DFT results

At the PBEsol on HSE06 geometries level, the B-B pair (B<sub>Si</sub>–B<sub>C</sub>) in zinc-blende CSi (3C polytype, charge -1, spin 1/2, about C3v symmetry, nucleus: Si with 4 C at 1.88 to 1.89 Å, 4.79 Å from the atom with the most spin, mean of 3 alike) (remark: the isotropic part lacks core polarization) shows an A<sub>iso</sub>(²⁹Si) of -1.00 MHz and a ²⁹Si anisotropic hyperfine parameter b (with A∥ = a + 2b) of -0.58 MHz.
According to DFT (r2SCAN), lanthanum-doped HfO<sub>2</sub> in the polar Pca2_1 phase, La on 6.25% of cation sites with compensating V_O on 1.56% of O sites (biaxially strained (0%) (001) film, single Hf<sub>30</sub>La<sub>2</sub>O<sub>63</sub> SQS, coherent polarization reversal by exchange of the polar and nonpolar spacer layers) (remark: not checked against measurements) has a ferroelectric switching barrier of 37.7 meV per formula unit, an energy difference between the reversed and initial states at fixed dopant positions of 26.7 meV per formula unit and a half of the polarisation reversal 2P_s along the c-axis of 41.3 μC/cm2.
According to harmonic transition-state theory on rev-vdW-DF2, the reaction Ir(C2H4)2(Cp)* → Ir(cyclo[CCHCHCHCH])(C2H4)2* + H* on Ir(100) (remark: this method missed its lab check on barriers; an adsorbate's ring lies on the surface, and has nearly left its metal) has a log10 of the site-normalized backward rate constant in s⁻¹ at unit coverages, 300 °C of -22.3.
At the optB88-vdW//rev-vdW-DF2 level, the reaction 7.17 W(s) + W(CO)6(g) → 0.1277 W17O47(s) + 6 WC(s) (remark: this method missed its lab check, putting depositions too far uphill) shows a ΔE<sub>rxn</sub> (electronic) of -12.39 eV, a reaction free energy at 200 °C with each gas at 1 bar of -10.59 eV, a reaction free energy at 300 °C with each gas at 1 bar of -10.18 eV and a reaction free energy at 400 °C with each gas at 1 bar of -9.76 eV.
At the PBEsol (partly with r2SCAN force constants) + T-matrix and Boltzmann transport level, As in an interstitial position (As<sub>i</sub>) in MgO (space group Fm-3m) (charge state -1, free-carrier scattering neglected, defect concentration 1 × 10²⁰ cm⁻³) (remark: the same calculation in r2SCAN missed its lab check on dopants that give free carriers; the defect's scattering is probably a little low) shows a lattice thermal conductivity (T = 300 K, boundary mean free path Λ<sub>b</sub> = 20 nm) of 13.0 W/mK, a lattice thermal conductivity (T = 300 K, boundary mean free path Λ<sub>b</sub> = 100 nm) of 17.9 W/mK and a lattice thermal conductivity (T = 300 K, boundary mean free path Λ<sub>b</sub> = 1000 nm) of 22.3 W/mK.
According to HSE06 on r2SCAN geometries, Mg_Zn at the Zn core of the 30° Shockley partial dislocation in SZn (space group F-43m) (Burgers vector 1/6⟨112⟩, line along ⟨110⟩, glide plane (111), core structure: glide set, unreconstructed, one defect per 15.2 Å of line) (remark: not checked against measurements) has a stable q (core site, E<sub>F</sub> − E<sub>V</sub> = E<sub>g</sub>/2) of 0.00 e and an equilibrium charge state q in the bulk for E<sub>F</sub> = E<sub>VBM</sub> + E<sub>g</sub>/2 of 0.00 e.
According to PBEsol ΔSCF on r2SCAN+rVV10 geometries, an O atom (bonded to 2 O) of intact adsorbed O3 on In<sub>0.5</sub>Ga<sub>0.5</sub>As(110) (clean surface) (surface concentration Γ = 0.69 nm⁻²) (remark: not checked against measurements; the alloy is an ordered stand-in; at best metastable, as a reacted form is lower; less sure, as electrons probably drifted into a level that the hole pulls down) has an O 1s core-level shift relative to O bonded to 2 O in gas-phase O<sub>3</sub> of -9.13 eV.
According to hybrid DFT (HSE06), Cl on O's site next to F on O's site in alpha-Al2O3 (space group R-3c) (charge -1, spin 1/2, about C1 symmetry, nucleus: O with 4 Al at 1.83 to 2.14 Å, 3.34 Å from the atom with the most spin) (remark: this charge is never the stable one) has an isotropic hyperfine parameter a for ¹⁷O of -38.8 MHz, an electron–nuclear dipolar coupling constant T for ¹⁷O (A∥ = A<sub>iso</sub> + 2T) of -3.94 MHz, a ¹⁷O quadrupolar coupling constant C<sub>Q</sub> of 2.98 MHz, an asymmetry parameter η of 0.47, a Voronoi spin population of the atom of 0.034 electrons and a spin-up minus spin-down s occupation in the atom's PAW sphere of 0.004 electrons.
According to DFT (LDA), a parallel bilayer of CdI2-type ZnBr2 on GaSe in AbbA AbC stacking (stacking written from the bottom layer up, anion sites capitalized, lattice mismatch fully accommodated by strain) (remark: not checked against measurements) has an E<sub>rel</sub> vs. AbbA BcA stacking of 48.51 meV per unit cell, an interlayer separation measured between the facing planes of atoms of 3.791 Å and an electrostatic potential step Δφ across the slab (vacuum above minus below) of 30.5 mV.
At the rev-vdW-DF2 level, Re_3 cluster on the hydroxylated (-111) surface of monoclinic HfO<sub>2</sub> with 2.3 nm⁻² terminal OH and 2.3 nm⁻² bridging OH (lowest-energy structure found, surface reactions included) (remark: the same calculation in r2SCAN+rVV10 missed its lab check; it reacts with the surface, and a lower structure may well be missing) shows an energy per metal atom referenced to the bulk phase of the metal of 3.26 eV and an average binding energy per atom of the supported cluster, free-atom reference (positive = bound) of 4.82 eV.
According to r2SCAN+rVV10//rev-vdW-DF2, MoF<sub>6</sub>(a) → MoF<sub>5</sub>(a) + F(a) on Si-terminated t-MoSi<sub>2</sub>(112) predosed to a coverage of 19.4 Mo atoms/nm² (A = 1.24 nm²) (remark: the same calculation in rev-vdW-DF2 missed its lab check on clean surfaces' barriers; an adsorbed state may be short-lived; further bonds break past the saddle) has a barrier height from the adsorbed reactant to the transition state of 0.08 eV.
At the DFT (r2SCAN) level, a Ga atom (bonded to 4 O; 3.76 Å from the defect) at an O vacancy (charge +2; the missing O was bonded to 2 In and 1 Ga; nearest metals In at 2.1 Å, Ga at 2.2 Å, In at 2.5 Å, In at 2.9 Å and In at 3.1 Å) in amorphous InGaO_x (In/Ga = 1/2) (remark: such values missed their lab check; a learned potential made the glass; includes a lasting rearrangement of the glass) shows a nuclear quadrupole coupling constant C_Q of ⁷¹Ga of -17.2 MHz and an electric field gradient asymmetry parameter of 0.76.
At the r2SCAN+rVV10 level, GaN(10-10), with one OH on each top Ga and one H on each top N, after replacing 4.1 OH per nm² by F (0.99 nm² cell) shows a no. of broken back bonds (whole cell) of 0.
According to DFT (r2SCAN), Ni substituting for Ce (Ni<sub>Ce</sub>) in ceria (CeO<sub>2</sub>) (remark: this charge state isn't settled) has a local magnetic moment on the Ni atom in charge state +5, within its PAW sphere of 1.03 μB, a local magnetic moment on the Ni atom in charge state +3, within its PAW sphere of 0.80 μB, a local magnetic moment on the Ni atom in charge state +1, within its PAW sphere of 0.79 μB and a local magnetic moment on the Ni atom in charge state -1, within its PAW sphere of 0.81 μB.
According to rev-vdW-DF2, the elementary step AlCl3* → AlCl2* + Cl* at the Al/Ru-terminated (110) surface of RuAl (remark: this method missed its lab check; it probably has a faster way to split) has a barrier height from the adsorbed reactant to the transition state of 0.11 eV and an apparent activation energy relative to the gas-phase reactant of -2.19 eV.
At the PBE0-D3(BJ) on r2SCAN+rVV10 geometries level, one Ar atom in Sc<sub>2</sub>O<sub>3</sub> (amorphous) (at one cell's bottleneck, in a ring of 4 Sc and 4 O atoms, centred 1.98 Å from the nearest atom of the undisturbed glass, closest contact Ar to O 2.38 Å) (remark: not checked against measurements; a learned potential made the glass; bonds of the glass change; a lower path may be missing) shows an activation energy of permeability (peak of the lowest-barrier path across the glass, gas-phase reference) of 5.14 eV and an E<sub>a</sub> for diffusion (highest transition state on the easiest route through the glass vs. the most stable site) of 3.36 eV.
At the r2SCAN+rVV10 level, a single Fe adatom on bare InP(110) (remark: this method missed its lab check on barriers; the adatom is metastable, as it's lower once it enters or rearranges the surface; it may sink or react before it hops; it lies within the top layers, so is no ordinary adatom; functionals disagree on its spin) shows an E<sub>a</sub> for hopping along the fast-diffusion direction of 0.337 eV and an activation energy for adatom hopping in the second easiest direction of 1.045 eV.
According to r2SCAN ΔSCF, a metal with a share of the trapped electrons at interstitial H (charge -1; with two electrons trapped on metals) in amorphous mixed oxide of indium, gallium and zinc in the atomic proportions 1:3:6 (remark: not checked against measurements; a learned potential made the glass; without the cell's charged background, about 0.2 eV higher per unit of positive charge; some sites may ionize in a larger cell; most sites include a lasting rearrangement of the glass; most sites are probably less stable than at charge +1) has a lowest Zn 2p binding energy shift among 29 Zn sites with respect to the Zn average in the defect-free film of -1.06 eV and a Zn 2p core-level binding energy shift relative to the Zn average in the defect-free film (maximum over 29 sites where the atom is Zn) of 0.42 eV.
At the RPBE//rev-vdW-DF2 level, the reaction Hf(N(CH3)2)3(Cp)* → Hf(cyclo[CCHCHCHCH])(N(CH3)2)3* + H* on Si-terminated HfSi(210) (axes b < c < a) (remark: this method puts whole depositions too far uphill; an adsorbate's ring lies on the surface, and has nearly left its metal) shows a reaction energy relative to isolated adsorbed species, without coadsorbate interactions of -0.39 eV.
At the DFT (PBEsol) level, Rh substituting for Si (Rh<sub>Si</sub>) in zinc-blende GeSi (space group F-43m) (ordered structure, neutral charge state with 1 unpaired electron) (remark: rough, as its electronic state depends on the k-points) shows an on-site spring constant k<sub>min</sub> of rhodium in the most compliant direction of 13.3 eV/Å², an on-site IFC of Rh (intermediate axis) of 13.3 eV/Å² and a largest eigenvalue of the on-site force-constant matrix of Rh of 15.2 eV/Å².
According to ωB97M-V/SMD//B3LYP-D4, the Zr(OH)<sub>3</sub>-OZr(OH)<sub>3</sub> + 2 HF reaction (aqueous, Zr-O cleavage, ZrO<sub>2</sub> cluster model) (route starting with metal binding of the new group, in 1 M pre-associated etchant with 3 extra explicit solvent waters) (remark: this method missed its lab check; includes the metal's uptake of water; the metal may hold too few waters; forms with a further bridge, which can be much lower, were left out) has an electronic energy of transition state 1 (zirconium–fluorine bond formation) referenced to the infinitely separated reactants of -145.0 kJ/mol, an electronic energy, with respect to the isolated reactants, of the second intermediate with the bond unbroken and a new group other than H2O bound to the metal centre of -219.7 kJ/mol, an electronic energy of the third transition state (formation of the Zr–F bond) with respect to the isolated reactants of -197.3 kJ/mol and a ΔE<sub>elec</sub> of I3 relative to the reactant asymptote, bond intact and a new group other than water on the metal of -268.5 kJ/mol.
At the B3LYP-D4/C-PCM level, the second intermediate in the aqueous cleavage of the Si-Si bond of SiF3-SiH3 (a cluster model of silicon) by OH⁻ with N(CH3)4⁺ (3 further explicit waters, etchant at 1 mol/L, its parts already together, associative path; at this point: with the bond broken and a new group on the center) shows a Si-Si bond distance (bond to the leaving group) of 4.390 Å, an internuclear separation R(Si–O) of the new bond of 1.573 Å and a ∠(new ligand–central atom–leaving group) of 79 deg.
According to r2SCAN with semicore states, the 96 O atoms in amorphous InZnO_x (In/Zn = 2/1) (non-defective cell, melt-quench realization 3) (remark: such values missed their lab check; a learned potential made the glass) has an absolute oxygen-17 quadrupolar coupling C_Q averaged over all oxygen atoms of 2.61 MHz, an average absolute nuclear quadrupole coupling constant (C_Q) of ¹⁷O for the 23 sites with 3-fold metal coordination of 3.87 MHz and an average absolute nuclear quadrupole coupling constant (C_Q) of ¹⁷O for the 72 sites with 4-fold metal coordination of 2.22 MHz.
According to harmonic transition-state theory on optB88-vdW//rev-vdW-DF2, the reaction Ru(EtCp)2* → Ru(EtCp)* + (EtCp)* on Ru(10-15) precovered with 11.8 H per nm² (1.69 nm² cell) (remark: the same calculation in rev-vdW-DF2 missed its lab check on clean surfaces' barriers; an adsorbate's ring lies on the surface, and has nearly left its metal; an adsorbed state may be short-lived; may be too fast, as any rise to the separated fragments isn't counted) has a log10(k<sub>f</sub>/s⁻¹) at 200 °C of 7.2, a log10(k<sub>f</sub>/s⁻¹) at 300 °C of 8.2 and a log10(k<sub>f</sub>/s⁻¹) at 400 °C of 9.0.
According to hybrid DFT (HSE06), the vacancy-W pair (v<sub>Zn</sub>–W<sub>In</sub>) in GaInO<sub>4</sub>Zn (space group P2/m) (with an ordered cation distribution, In sublattice site surrounded by 6 O at 2.19 Å on average, net spin moment 1 μB when the charge is +2 and 0 μB when it is +1) has an ε(2+/+) − E<sub>v</sub> of 0.39 eV and an E<sub>c</sub> − ε(2+/+) of 2.63 eV.
According to DFT (r2SCAN), the Cu-Mg pair (Cu<sub>i</sub>–Mg<sub>Si</sub>) in low quartz (O<sub>2</sub>Si) (net charge -1 e) has a Bader atomic charge at a single O site (distance to defect centre: 3.3 Å) of -1.61 e, a Bader atomic charge at a single Si site (distance to defect centre: 3.5 Å) of 3.23 e, a Bader atomic charge at a single O site (distance to defect centre: 3.5 Å) of -1.64 e, a Bader atomic charge at a single O site (distance to defect centre: 3.7 Å) of -1.64 e, a Bader atomic charge at a single Si site (distance to defect centre: 3.8 Å) of 3.23 e and a Bader atomic charge at a single Si site (distance to defect centre: 4.1 Å) of 3.25 e.
According to DD-PBE0 on HSE06 geometries, the F-Hf pair (F<sub>i</sub>–Hf<sub>In</sub>) in bixbyite In<sub>2</sub>O<sub>3</sub> (space group Ia-3) (charge +1, spin 1/2, on the In site with 6 O at a mean 2.19 Å, about C1 symmetry, nucleus: In with 6 O at 2.11 to 2.34 Å, 2.34 Å from the atom with the most spin) (remark: a lower, rearranged state exists; the isotropic part lacks core polarization) has an A<sub>iso</sub>(¹¹⁵In) of -36.4 MHz and an axial hyperfine parameter b for indium-115 (with A∥ = a + 2b) of -1.25 MHz.
According to RPBE//r2SCAN+rVV10, the reaction HfH2* + F* + H2(g) → HfH3* + HF(g) at a top Hf atom (originally bonded to 6 F) on a-HfOF<sub>2</sub> (cell area 1.39 nm²) (remark: not checked against measurements; one site of one small amorphous model) has a ligand uptake energy (negative = exothermic) of 1.68 eV.
At the r2SCAN+rVV10 level, a short-circuited Cr(001)/wurtzite AlN(0001)/Cr(001) capacitor (8 cation planes thick, bcc Cr strained to fit the film, abrupt single-domain model, at the interface that the polarization points toward) (remark: not checked against measurements) shows an interplanar distance from the film's interfacial cation layer to the nearest electrode plane of 2.17 Å, an electrode rumpling (first atomic layer) of 0.24 Å, a Q<sub>Bader</sub>/A of the electrode's nearer half of -2.06 e/nm², an average atoms-in-molecules (AIM) charge q(N) of the film's outermost nitrogen of -2.39 e and a maximum N–cation rumpling at the film's termination (positive for N outward) of -0.56 Å.
At the HSE06-D3(BJ)//r2SCAN+rVV10 level, the reaction N-Si(NCO)3* + NH3 → N-Si(NCO)2(NH2)* + HNCO (co-reactant's ligand exchange; following N-H* + Si(NCO)4 → N-Si(NCO)3* + HNCO; the grafted Si is bonded to one NH of the surface) on β-Si<sub>3</sub>N<sub>4</sub>(0001) functionalized with 6.0 NH<sub>2</sub> and 6.0 NH per square nanometer (simulation cell of area 1.50 nm²) (remark: not checked against measurements; other bonds change too) shows an overall reaction energy ΔE (isolated reactants → isolated products) of 0.41 eV.
At the harmonic transition-state theory on optB88-vdW//rev-vdW-DF2 level, the reaction RhCl(CO)2* → Rh(CO)2* + Cl* on Rh(211) precovered with 10.3 B per nm² (1.07 nm² cell) (remark: the same calculation in rev-vdW-DF2 missed its lab check on clean surfaces' barriers; may be too fast, as any rise to the separated fragments isn't counted) shows a log10 of the probability of reaction per surface impingement from the gas at 300 °C of 0.0.
According to LAK on r2SCAN geometries, an In atom (bonded to 6 O; 3.77 Å from the defect) at an O vacancy holding one H (charge -1; as H on metal; the missing O was bonded to 1 In and 2 Ga; nearest metals In at 1.8 Å, Ga at 2.0 Å, Ga at 2.2 Å, Ga at 3.3 Å and Ga at 3.5 Å) in amorphous InGaO_x (In/Ga = 1/5) (remark: such values missed their lab check, which had only other elements; a learned potential made the glass; metals trap two of the electrons, and in HSE06 such forms are almost never as stable as charge +1) has a C_Q (e²qQ/h) of ¹¹⁵In of -182 MHz.